DFT results

BiAsSe2Te, sheet, -2% biaxial strain in its plane | PBE | energy relative to the unstrained cell: 6.871 meV/atom | mean in-plane stress, positive in tension: -1.866 N/m
In4GaSb5 (Imm2), +3.6% shear strain between [010] and [100] | PET-MAD-S 1.6 (machine-learned potential) | energy relative to the unstrained cell: 1.906 meV/atom | shear stress: 0.513 GPa
cubic BaZrO3, -1% uniaxial strain along [111] | PBE | energy relative to the unstrained cell: 1.117 meV/atom | uniaxial stress, positive in tension: -2.179 GPa
FeCo2NiB2 (Fmm2, #42), -1% biaxial strain in the (100) plane | PET-OMat-S (machine-learned potential) | energy relative to the unstrained cell: 2.204 meV/atom | mean in-plane stress, positive in tension: -4.037 GPa